## monoclinic YScO₄ (space group Cm), +1% biaxial strain in the (001) plane, other dimensions held
DFT-HSE06 results
theoretical E_g: 5.4 eV